DFT results

4H-carborundum (P6<sub>3</sub>mc), Na at the C position (Na<sub>C</sub>), 4H polytype, hexagonal (h) C site, charge +2, 1 unpaired electron, Na relaxed off the site, like an interstitial beside a vacancy, no free-carrier scattering, 1e20 defects/cm³, 300 K, relaxation-time approximation by HSE06 (partly with r2SCAN force constants) + T-matrix and Boltzmann transport (remark: the same calculation in r2SCAN missed its lab check on dopants that give free carriers; the defect's scattering is probably a little low; leaves out scattering by the defect's spin or reorientation; may not be converged in the phonon mesh; from a small supercell, whose images affect the defect strongly; rough, as a distortion around the defect is nearly unstable) → vibrational frequency below which modes carry 50% of the phonon heat flux 3.5 THz, phonon mean free path at 50% cumulative thermal conductivity 440 nm
magnesium monoxide (MgO) (Fm-3m), Mn at the Mg position (Mn<sub>Mg</sub>), net spin 4 μB at charge +1 and 5 μB at charge 0 by r²SCAN (remark: such energies were too low in their lab check) → vertical emission energy for radiative electron capture at charge state +1 1.80 eV, vertical photoionisation energy for electron release from charge state 0 4.91 eV, vertical emission energy for radiative hole capture at charge state 0 0.78 eV, vertical photoionization energy for hole emission from charge state +1 3.89 eV